Calculated properties

* metastable Al-terminated θ-CuAl2(001)/N-terminated WC-type TaN(0001) coincidence interface with P substituting for Cu, substituting for Cu 2.7 Å from the interface plane, one solute atom per 1.08 nm², matched at 3:15 surface cells, rotated by 15°, TaN strained by 0.1% and -3.7%: r2SCAN (remark: not checked against measurements; an idealized interface, with no sites tried inside the TaN; the clean interface may be only metastable; a lower structure may exist) energy of the segregated solute minus that of the solute on a substitutional site in bulk CuAl2 -1.10 eV
* Zr on the Cu site at the (112)[1-10] symmetric tilt grain boundary in θ-CuAl2, solute swapped for a Cu atom 0.4 Å from the plane of the boundary, one per 0.83 nm² of boundary area: r2SCAN (remark: not checked against measurements; the solute relaxes over 1 Å off that site) energy of the segregated solute minus that of the solute on a substitutional site in bulk CuAl2 -1.47 eV
* Si substituting for Al at the coincidence interface of Al-terminated θ-CuAl2(001) with Ti(0001), one solute per 1.08 nm² of interface, lattice-matched at 3:15 surface cells with a 15° twist, mismatch strain of 0.1% and -3.6% taken up by Ti: PBEsol (remark: not checked against measurements; an idealized interface, with no sites tried inside the Ti; the partner has distorted; may depend strongly on the coverage; the interface was relaxed in a higher electronic state; the solute relaxes over 1 Å off that site) lowest segregation energy, referenced to a substitutional site in bulk CuAl2 (negative values favour segregation) -0.63 eV
* Mn-for-Al substitution at the coincidence-site-lattice interface of θ-CuAl2(001) (Al-terminated) and TiN(001), A = 0.72 nm² per solute, coincidence lattice of 1:4 surface meshes, azimuthal rotation 0°, TiN strained by 0.3% and 0.3%: r2SCAN (remark: not checked against measurements; an idealized interface, with no sites tried inside the TiN) lowest segregation energy, referenced to a substitutional site in bulk CuAl2 (negative values favour segregation) -0.11 eV